## a-Ti0.50Si0.50/Si interface model 6 with B_Si in plane 5 (site 3, 4 Si in the first shell)
DFT-r2SCAN results
dopant-induced volume change: -10.5 Å^3
post-dopant-removal residual energy: 0.00039 eV
residual volume change after dopant removal (absolute value): 0.25 Å^3

## Σ3 (110) twist grain boundary in Cu with O at interstitial site 1
LDA (CP2K, on a learned potential's structure, grid ry: 600, mesh ang: 28, transmission mesh ang: 130) results
specific resistance: 0.609 fΩ m²

## Sn substituting for Ge in plane 2 at the interface of amorphous Ti0.33(Si,Ge)0.67 on Si0.5Ge0.5 (site 4, with 1 Ti, 3 Ge and 1 Si neighbors, sample 4)
DFT-r2SCAN results
dopant-induced volume change: 6.19 Å^3
post-dopant-removal residual energy: 0.00044 eV
residual volume change after dopant removal (absolute value): 0.24 Å^3

## Sb for Si in the film (site 22, with 5 Ti and 2 Si as neighbours) at a contact of amorphous Ti0.50Si0.50 on Si, wide sample 6
HSE06 + spin-orbit coupling results
ΔE_seg (bulk reference): -0.61 eV
change in n-type Schottky barrier height: -0.002 eV

## combined attack of HF and H2O on F3Si–OSiF3
MP2 (Psi4) results
activation barrier: 0.129 eV

## a-Ti0.50Si0.50/Si interface model 15 with P_Si in plane 3 (site 4, 4 Si in the first shell)
HSE06 + spin-orbit coupling results
ΔE_seg (bulk reference): -0.57 eV
change in n-type Schottky barrier height: -0.560 eV

## As for Ge in plane 2 (site 3, with 1 Ge and 3 Si as neighbours) at a contact of amorphous Ti0.33(Si,Ge)0.67 on Si0.5Ge0.5, sample 3
HSE06 + spin-orbit coupling results
ΔE_seg (bulk reference): -0.85 eV
change in n-type Schottky barrier height: -0.620 eV

## O/Nb(110) at +2% strain
the mean of r2SCAN and BEEF-vdW results
adsorption energy of oxygen at a coverage of 1/4 ML: -4.94 eV
O adsorption energy (θ = 1/4 → 1/2 ML): -4.66 eV
differential O chemisorption energy (1/2 → 1 ML): -3.97 eV
work function change at 1/4 ML: -0.10 eV
ν⊥(O) at 1/4 ML: 458 1/cm
swap energy of the two topmost layers of the oxygen-covered surface: 0.00 eV atom⁻¹

## N-doped Co Σ3(111) grain boundary (tight substitutional site, 4-fold cell)
r2SCAN (VASP, cutoff ev: 450, mesh ang: 32) results
segregation energy normalised per defect: 0.83 eV
grain boundary energy: 0.78 J/m2

## Al diffusion along Si⁴⁺–O–Si⁴⁺ in a-SiO2 (model B, crossing 27, ∠Si–O–Si = 137°)
HSE06 (VASP, on relaxed structures, arrangements: 3) results
total-energy change for the migration step: -0.01 eV

## interstitial In in the amorphous film of an a-Mo0.33Si0.67/Si contact (site 2, 1 Mo and 7 Si neighbors, sample 3)
r2SCAN (VASP, relaxed) results
ΔE_seg (bulk reference): -1.03 eV
change in n-type Schottky barrier height: -0.120 eV
dopant-induced volume change: 9.14 Å^3

## O hopping along O-Si⁴⁺-O in amorphous SiO2, model E (around 32: Si-O-Si 120° and 133°)
HSE06 (VASP, on relaxed structures, arrangements: 3) results
total-energy change for the migration step: 0.480 eV